DFT-r2SCAN run on a-InGaO (In:Ga = 1:2), H atom (of a hydroxyl; nearest O at 0.976 and 2.17 Å; its O has Ga at 1.87 Å (which has 4 O), Ga at 1.96 Å (6 O)) at interstitial H (charge +1; as a hydroxyl; nearest metals Ga at 2.4 Å, Ga at 2.5 Å, In at 3.0 Å, Ga at 3.2 Å and Ga at 3.3 Å) (remark: such values missed their lab check, which had only other elements; a learned potential made the glass; includes a lasting rearrangement of the glass) finished: ²H quadrupole coupling C_Q (eQV_zz/h) = 0.264 MHz, quadrupolar asymmetry parameter ηQ = 0.06
DFT-r2SCAN run on a-GaZnO (Ga:Zn = 5:1), H atom (neighbours Ga at 1.67 Å (which has 3 O), Ga at 1.73 Å (3 O); nearest O at 2.73 and 2.80 Å) at an O vacancy holding two H (charge +2; as one H on metal and a hydroxyl; the missing O was bonded to 3 Ga; nearest metals Ga at 1.8 Å, Ga at 1.8 Å, Ga at 2.5 Å, Ga at 3.3 Å and Ga at 3.4 Å) (remark: such values missed their lab check, which had only other elements; a learned potential made the glass) finished: ²H quadrupole coupling C_Q (eQV_zz/h) = 0.077 MHz, quadrupolar asymmetry parameter ηQ = 0.24
HSE06 on r2SCAN geometries run on amorphous mixed oxide of indium, gallium and zinc in the atomic proportions 1:1:2, H atom (of a hydroxyl; nearest O at 0.970 and 2.43 Å; its O has In at 2.18 Å (which has 6 O), In at 2.19 Å (6 O)) at interstitial H (charge +1; as a hydroxyl; nearest metals In at 2.7 Å, In at 2.8 Å, Zn at 2.9 Å, Zn at 2.9 Å and Ga at 3.1 Å) (remark: such values missed their lab check, which had only other elements; a learned potential made the glass) finished: ²H quadrupole coupling C_Q (eQV_zz/h) = 0.290 MHz, quadrupolar asymmetry parameter ηQ = 0.03
LAK on r2SCAN geometries run on a-InZnO (In:Zn = 5:1), H atom (of a hydroxyl; nearest O at 0.971 and 2.27 Å; its O has In at 2.24 Å (which has 6 O), In at 2.42 Å (5 O), In at 2.51 Å (5 O)) at an O vacancy holding two H (charge +2; as one H on metal and a hydroxyl; the missing O was bonded to 3 In; nearest metals In at 2.0 Å, In at 2.3 Å, In at 2.7 Å, Zn at 2.8 Å and In at 3.5 Å) (remark: such values missed their lab check, which had only other elements; a learned potential made the glass) finished: ²H quadrupole coupling C_Q (eQV_zz/h) = 0.284 MHz, quadrupolar asymmetry parameter ηQ = 0.08
DFT-r2SCAN run on amorphous mixed oxide of indium, gallium and zinc in the atomic proportions 4:1:1, H atom (neighbours In at 1.84 Å (which has 4 O), In at 1.93 Å (5 O); nearest O at 2.61 and 2.64 Å; H at 2.09 Å) at an O vacancy holding two H (charge 0; as two H on metals; the missing O was bonded to 3 In and 1 Zn; nearest metals In at 2.2 Å, Zn at 2.2 Å, In at 2.3 Å, In at 2.5 Å and Ga at 3.2 Å) (remark: such values missed their lab check, which had only other elements; a learned potential made the glass) finished: ²H quadrupole coupling C_Q (eQV_zz/h) = 0.047 MHz, quadrupolar asymmetry parameter ηQ = 0.50
HSE06 on r2SCAN geometries run on a-InZnO (In:Zn = 1:2), H atom (neighbours Zn at 1.68 Å (which has 3 O), In at 1.96 Å (4 O); nearest O at 2.87 and 2.93 Å) at an O vacancy holding one H (charge +1; as H on metal; the missing O was bonded to 2 In and 2 Zn; nearest metals Zn at 1.9 Å, In at 2.3 Å, Zn at 2.6 Å, In at 2.7 Å and Zn at 3.1 Å) (remark: such values missed their lab check, which had only other elements; a learned potential made the glass) finished: ²H quadrupole coupling C_Q (eQV_zz/h) = 0.041 MHz, quadrupolar asymmetry parameter ηQ = 0.80
LAK on r2SCAN geometries run on a-GaZnO (Ga:Zn = 1:1), H atom (neighbours Ga at 1.54 Å (which has 3 O); nearest O at 2.76 and 2.77 Å) at an O vacancy holding one H (charge +1; as H on metal; the missing O was bonded to 2 Ga and 1 Zn; nearest metals Ga at 1.8 Å, Ga at 2.7 Å, Zn at 3.0 Å, Zn at 3.5 Å and Ga at 3.6 Å) (remark: such values missed their lab check, which had only other elements; a learned potential made the glass) finished: ²H quadrupole coupling C_Q (eQV_zz/h) = 0.081 MHz, quadrupolar asymmetry parameter ηQ = 0.04
HSE06 on r2SCAN geometries run on a-InGaO (In:Ga = 1:1), H atom (neighbours Ga at 1.57 Å (which has 3 O); nearest O at 2.66 and 2.69 Å) at an O vacancy holding one H (charge +1; as H on metal; the missing O was bonded to 1 In and 2 Ga; nearest metals Ga at 1.9 Å, In at 2.3 Å, Ga at 2.8 Å, In at 3.5 Å and In at 3.6 Å) (remark: such values missed their lab check, which had only other elements; a learned potential made the glass) finished: ²H quadrupole coupling C_Q (eQV_zz/h) = 0.079 MHz, quadrupolar asymmetry parameter ηQ = 0.06
LAK on r2SCAN geometries run on a-InZnO (In:Zn = 2:1), H atom (neighbours In at 1.77 Å (which has 4 O), In at 2.26 Å (5 O); nearest O at 2.76 and 2.83 Å) at an O vacancy holding two H (charge +2; as one H on metal and a hydroxyl; the missing O was bonded to 4 In; nearest metals In at 2.1 Å, In at 2.3 Å, In at 2.3 Å, In at 2.7 Å and Zn at 3.7 Å) (remark: such values missed their lab check, which had only other elements; a learned potential made the glass) finished: ²H quadrupole coupling C_Q (eQV_zz/h) = 0.066 MHz, quadrupolar asymmetry parameter ηQ = 0.11
LAK on r2SCAN geometries run on amorphous In-Ga oxide (In:Ga = 1:5), H atom (of a hydroxyl; nearest O at 0.998 and 1.68 Å; its O has Ga at 1.99 Å (which has 5 O), Ga at 1.99 Å (4 O), Ga at 2.03 Å (5 O)) at an O vacancy with two H 4.2 and 7.2 Å away (charge +2; as one H on metal and a hydroxyl; the missing O was bonded to 3 Ga; the metals nearest to the vacant site are Ga at 1.9 Å, Ga at 2.2 Å, Ga at 2.3 Å, Ga at 3.0 Å and Ga at 3.0 Å) (remark: such values missed their lab check, which had only other elements; a learned potential made the glass) finished: ²H quadrupole coupling C_Q (eQV_zz/h) = 0.188 MHz, quadrupolar asymmetry parameter ηQ = 0.15
LAK on r2SCAN geometries run on amorphous In-Ga-Zn oxide (In:Ga:Zn = 5:1:3), H atom (of a hydroxyl; nearest O at 0.965 and 2.15 Å; its O has In at 2.20 Å (which has 5 O), In at 2.21 Å (6 O), Zn at 2.38 Å (5 O)) at interstitial H (charge -1; as a hydroxyl; nearest metals Zn at 2.6 Å, Zn at 2.6 Å, In at 2.6 Å, In at 2.6 Å and Ga at 2.7 Å) (remark: such values missed their lab check, which had only other elements; a learned potential made the glass; metals trap two of the electrons, and in HSE06 such forms are almost never as stable as charge +1; includes a lasting rearrangement of the glass) finished: ²H quadrupole coupling C_Q (eQV_zz/h) = 0.300 MHz, quadrupolar asymmetry parameter ηQ = 0.03
DFT-r2SCAN run on amorphous mixed oxide of indium, gallium and zinc in the atomic proportions 2:3:1, H atom (neighbours In at 1.79 Å (which has 4 O), In at 2.06 Å (5 O); nearest O at 2.47 and 2.64 Å) at interstitial H (charge -1; as H on metal; nearest metals In at 1.8 Å, In at 2.1 Å, Ga at 2.7 Å, Ga at 2.8 Å and In at 3.2 Å) (remark: such values missed their lab check, which had only other elements; a learned potential made the glass; the structure isn't a minimum in HSE06; usually not the lowest form at this charge; includes a lasting rearrangement of the glass) finished: ²H quadrupole coupling C_Q (eQV_zz/h) = 0.056 MHz, quadrupolar asymmetry parameter ηQ = 0.32
HSE06 on r2SCAN geometries run on amorphous In-Ga oxide (In:Ga = 3:1), H atom (neighbours In at 1.95 Å (which has 4 O), In at 2.07 Å (5 O), In at 2.08 Å (4 O), In at 2.43 Å (6 O); nearest O at 2.38 and 2.39 Å) at interstitial H (charge -1; as H on metal; nearest metals In at 2.0 Å, In at 2.1 Å, In at 2.1 Å, In at 2.4 Å and In at 4.0 Å) (remark: such values missed their lab check, which had only other elements; a learned potential made the glass; usually not the lowest form at this charge; the sign means little, as η is near 1) finished: ²H quadrupole coupling C_Q (eQV_zz/h) = -0.023 MHz, quadrupolar asymmetry parameter ηQ = 0.90
DFT-r2SCAN run on amorphous mixed oxide of indium, gallium and zinc in the atomic proportions 3:1:1, H atom (neighbours Ga at 1.56 Å (which has 3 O), In at 2.23 Å (5 O); nearest O at 2.56 and 2.61 Å) at an O vacancy holding one H (charge +1; as H on metal; the missing O was bonded to 2 In, 1 Ga and 1 Zn; nearest metals Ga at 1.7 Å, In at 2.2 Å, In at 2.3 Å, Zn at 2.7 Å and Ga at 3.2 Å) (remark: such values missed their lab check, which had only other elements; a learned potential made the glass; includes a lasting rearrangement of the glass) finished: ²H quadrupole coupling C_Q (eQV_zz/h) = 0.088 MHz, quadrupolar asymmetry parameter ηQ = 0.11
LAK on r2SCAN geometries run on a-GaZnO (Ga:Zn = 1:5), H atom (neighbours Zn at 1.70 Å (which has 2 O), Zn at 2.04 Å (3 O), Zn at 2.05 Å (5 O); nearest O at 2.50 and 2.55 Å) at an O vacancy with one H 2.4 Å away (charge -1; as H on metal; the missing O was bonded to 4 Zn; the metals nearest to the vacant site are Zn at 1.6 Å, Zn at 1.6 Å, Zn at 1.8 Å, Zn at 2.3 Å and Zn at 3.2 Å) (remark: such values missed their lab check, which had only other elements; a learned potential made the glass; the structure isn't a minimum in HSE06; it may ionize in a larger cell; metals trap two of the electrons, and in HSE06 such forms are almost never as stable as charge +1) finished: ²H quadrupole coupling C_Q (eQV_zz/h) = 0.045 MHz, quadrupolar asymmetry parameter ηQ = 0.20
DFT-r2SCAN run on amorphous Ga-Zn oxide (Ga:Zn = 1:2), H atom (neighbours Zn at 1.68 Å (which has 3 O), Zn at 1.70 Å (3 O); nearest O at 2.45 and 2.54 Å) at interstitial H (charge -1; as H on metal; nearest metals Zn at 1.7 Å, Zn at 1.7 Å, Zn at 2.6 Å, Ga at 2.7 Å and Zn at 2.7 Å) (remark: such values missed their lab check, which had only other elements; a learned potential made the glass; usually not the lowest form at this charge) finished: ²H quadrupole coupling C_Q (eQV_zz/h) = -0.039 MHz, quadrupolar asymmetry parameter ηQ = 0.73